Calculations on the aqueous oxidation of the Si-Si bond of Si(SiH3)3-SiH3 (a cluster model of silicon) by ClO⁻ (3 further explicit waters, etchant at 1 mol/L, multistep oxidation) with LC-ωPBE-D3(BJ)/SMD//B3LYP-D4 (remark: this method missed its lab check; no saddle was found, so a constrained structure stands in for it) yield a Gibbs free energy of the first transition state (Si-O bond formation) relative to the separated reactants at 25 °C of 49.2 kJ/mol. With dielectric-dependent range-separated hybrid r2SCAN, we obtain for Si adsorbed on a freestanding phosphorene monolayer (remark: such values missed their lab check) a (+1/0) charge transition level above the VBM of 0.43 eV, a (+1/0) charge transition level below the CBM of 1.72 eV and an absolute (+1/0) transition level (vacuum level = 0) of -5.32 eV. With r2SCAN on r2SCAN+rVV10 geometries, we obtain for a surface O atom (bonded to H and Zr, and to Mo of the adsorbate; 0.2 Å above the adsorbate-free surface's top heavy atom) beside intact adsorbed MoOCl4 on hydroxylated monoclinic ZrO2(-111) surface (4.5 bridging OH/nm²) (surface coverage 0.75 nm⁻²) (remark: a bond of the surface opens) a ground-state q_Bader(O) of -1.23 e and a Bader charge on core-ionised O, counting the hole's positive charge of -0.82 e. With DD-PBE0 on HSE06 geometries, we obtain for a S-for-N substitution neighboring a Mn-for-Ga substitution (S_{N}–Mn_{Ga}) in hexagonal GaN (charge 0, spin 5/2, about Cs symmetry, nucleus: Ga with 4 N at 1.91 to 1.96 Å, 3.02 Å from the atom with the most spin, mean of 2 alike) (remark: the isotropic part lacks core polarization) an isotropic hf interaction constant a of ⁶⁹Ga of 6.90 MHz and a Ga-69 dipolar hyperfine constant A_dip (A∥ = A_iso + 2A_dip) of 0.61 MHz. With rev-vdW-DF2, we obtain for the band of the skeletal bend at N bonded to two C, Ir and Ti (mixed with the symmetric Ti-N stretch of N bonded to two C, Ir and Ti; rock of CH3 bonded to N; the higher in wavenumber of 2 such; one mode per cell) at the reacting site after the step Ti(NMe2)4 → Ti(NMe2)3* + NMe2* on bare Ir(111) surface (1.0 nm² supercell) (remark: not checked against measurements; the product may have lower forms) a per-cell infrared absorption intensity for light polarized normal to the surface of 4.0 km/mol. Calculations on a C atom (in C4O4W; bonded to O and W, and to 3 W of the surface; one of 2 alike) of the adsorbed product of the step W(CO)5* → W(CO)4* + CO* (earlier: W(CO)6 dissociates at its bond to CO) on pristine W(110) (surface coverage 0.88 nm⁻²) with r2SCAN on r2SCAN+rVV10 geometries (remark: the product may have lower forms) yield a ground-state q_Bader(C) of -0.38 e, a Bader charge on core-ionised C, counting the hole's positive charge of -0.83 e, an extra electrons in the adsorbate's Bader volumes with the core hole relative to the ground state (overestimate of charge transfer) of 1.06 and a difference between the highest and lowest initial-state C 1s shifts of like atoms of 0.10 eV. With r2SCAN with semicore states, we obtain for an O atom (bonded to 2 Ga and 2 Zn at 1.88 to 2.13 Å) in amorphous In-Ga-Zn oxide (In:Ga:Zn = 1:3:6) (defect-free, quenched sample 6) (remark: such values missed their lab check; a learned potential made the glass) an oxygen-17 quadrupolar coupling C_Q of -4.03 MHz. With ωB97M-V/SMD//B3LYP-D4 with no outer waters, we obtain for the aqueous conversion of [Ta(C6H12NO3)(OH)2] (distorted octahedral, singlet, ligand bound by 3 alcohol O and 1 amine N) to [Ta(C6H12NO3)(OH)2(H2O)] (pentagonal bipyramidal, singlet, ligand bound by 3 alcohol O and 1 amine N) (balanced by liquid water; ligand, in any protonation state: triethanolamine) (remark: not checked against measurements) a standard Gibbs energy change at 25 °C of 23.9 kJ/mol. With ωB97X-D3(BJ), we obtain for gaseous Al(CH3)(OOH)Cl an electric dipole moment of 1.27 D. Calculations on the reaction 1/2 O2(g) → O(surface) on H-saturated 4H-SiC(000-1) (one H on each topmost C) after 24.4 O/nm² of adsorption (surface unit cell of 0.98 nm²) with rev-vdW-DF2//r2SCAN+rVV10 (remark: r2SCAN+rVV10 missed its lab check on metals; a rebuilt layer, which a real surface needn't reach; on the hexagonally stacked one of this polytype's two terraces) yield a ΔEr averaged over coverage from 0 to this value of -3.04 eV and an average reaction energy from 12.2 per nm² to this coverage of -2.94 eV. With B3LYP-D4/C-PCM, we obtain for the fourth transition state in the aqueous cleavage of the Ti-O bond of Ti(OH)3-OSi(OH)3 (a cluster model of a silicate of Ti) by H2O2 (keeping its O-O bond) (3 further explicit waters, etchant at 1 mol/L, a path on which the metal first binds the new group; at this point: H transfer) an internuclear distance of the scissile Ti–O bond to the leaving group of 2.114 Å and an unsigned wavenumber of the imaginary mode of 686 1/cm. With PW6B95-D3(BJ)//ωB97X-D3(BJ), we obtain for an intermediate of the gas-phase ligand exchange Co(Me-amd)2 + Al(CH3)3 → Co(Me-amd)(CH3) + Al(Me-amd)(CH3)2 (quartet, with both the old and the new bonds; Me-amd: N,N'-dimethylacetamidinate) (remark: not checked against measurements) a ΔH_298 with respect to the isolated reactants of -145.0 kJ/mol. Calculations on CdTe (F-43m) with I on 1.56% of the Te sites (2.3×10²⁰ cm⁻³) (periodic array of neutral dopants, at the undoped r2SCAN+rVV10 lattice, no spin-orbit coupling) with TASK on r2SCAN geometries (remark: not checked against measurements) yield an EF − EC (undoped host with the same number of electrons in jellium) of 0.665 eV. With B3LYP-D4/C-PCM with no outer waters, we obtain for [WCl(OH)5]²⁻ in aqueous solution (octahedral triplet, two unpaired electrons) an interatomic distance between bonded tungsten and chlorine atoms of 2.514 Å, a shortest distance from W to a coordinated hydroxide oxygen of 2.031 Å and a largest W–O(hydroxido) bond distance of 2.069 Å. Calculations on N on P's site next to a vacancy of P in zinc-blende InP (space group F-43m) (charge +3, atom: N with 4 In at 2.16 to 2.29 Å, part of the defect) with PBEsol ΔSCF on r2SCAN geometries (remark: such values missed their lab check; one k-point can split like atoms by about 0.3 eV) yield a ΔEB(N 1s) relative to N_P (q = 0) of 0.73 eV. Calculations on Ruddlesden-Popper Sr5Ti4O13 with 2 Al on Ti sites and 1 O vacancy per 2 formula units (most stable of the configurations tested, unstressed, C2 space group) with r2SCAN+rVV10 (remark: not checked against measurements) yield a greatest distance of any O atom from its ideal site of 0.21 Å. With r²SCAN, we obtain for an O atom (bonded to 4 In; 3.06 Å from the defect) at interstitial H (charge -1; as H on metal; nearest metals In at 1.8 Å, Ga at 2.1 Å, In at 2.7 Å, In at 2.9 Å and In at 3.3 Å) in amorphous In-Ga oxide (In:Ga = 3:1) (remark: such values missed their lab check; a learned potential made the glass; usually not the lowest form at this charge) an oxygen-17 quadrupolar coupling C_Q of -1.51 MHz and an EFG asymmetry parameter η of 0.62. With B3LYP-D4/C-PCM, we obtain for the first transition state in the aqueous oxidation of the Ge-Si bond of GeH(SiH3)(OH)-SiH3 (a cluster model of SiGe) by H2O2 with HF (3 further explicit waters, etchant at 1 mol/L, its parts already together, multistep oxidation; at this point: Si-F forms and 2 H transfers) an internuclear distance of the scissile Ge–Si bond to the leaving group of 2.399 Å and an unsigned wavenumber of the imaginary mode of 108 1/cm. Calculations on an O atom (bonded to 3 Ga; 2.97 Å from the defect) at an O vacancy (charge 0; the missing O was bonded to 2 In and 2 Ga; nearest metals Ga at 1.6 Å, In at 2.0 Å, In at 2.2 Å, Ga at 2.2 Å and Zn at 3.5 Å) in amorphous mixed oxide of indium, gallium and zinc in the atomic proportions 2:3:1 with HSE06 on r2SCAN geometries (remark: such values missed their lab check; a learned potential made the glass) yield an oxygen-17 quadrupolar coupling C_Q of 4.75 MHz. Calculations on Ni impurity in RuSi (space group Pm-3m) (element-rich limits at μi = μi(pure element) or where a vacancy formation energy reaches zero, other compounds neglected) with RPBE on r2SCAN geometries (remark: not checked against measurements) yield an equilibrium activation energy for diffusion by the interstitial mechanism, relative to its most stable site (Ru-rich limit) of 5.19 eV and an equilibrium activation energy for diffusion by the interstitial mechanism, relative to its most stable site (Si-rich limit) of 5.44 eV. With r2SCAN-D4//ωB97X-D3(BJ), we obtain for the gas-phase dissociation NiCl2(tmeda) → NiCl(tmeda) + Cl (tmeda: tetramethylethylenediamine) (remark: not checked against measurements) a bond cleavage energy at 0 K of 3.81 eV. Calculations on interstitial O near the interface of amorphous HfO2 on monolayer MoS2 (0.1 Å into the monolayer MoS2 from interface 2, bonded to 3 Hf at charge +2, bonded to 3 Hf at charge -2) with r2SCAN+rVV10 (remark: one site in one model; shallow levels aren't counted; includes a wider rearrangement of the stack; the defect moves or rebonds away from this site; a charge that is stable in HSE06 wasn't tried in r2SCAN; its depth differs with its charge) yield a stable charge state with the Fermi level at the VBM of monolayer MoS2 of 0.00 e and an energetically most favourable defect charge with the Fermi level at the CB edge of a single MoS2 layer of -2 e. With HISS, we obtain for Cu on Ga's site near the interface of amorphous Al2O3 on amorphous InGaZnO4 (0.5 Å into the amorphous InGaZnO4 from interface 2, at a site bonded to 5 O) (remark: one site in one model; one charge is only metastable; the glass itself may hold the carrier) an Et − Ev (-1/-2), a-InGaZnO4 of 3.67 eV. With DD-RSH-CAM, we obtain for a vanadium-for-Al substitution in AlGa7As8 (space group F-43m) (chemically ordered alloy) a minimum V–As interatomic distance in charge state 0 of 2.48 Å, a V displacement from the ideal lattice site, charge state 0 of 0.04 Å, a minimum V–As interatomic distance in charge state -1 of 2.52 Å and a V displacement from the ideal lattice site, charge state -1 of 0.13 Å.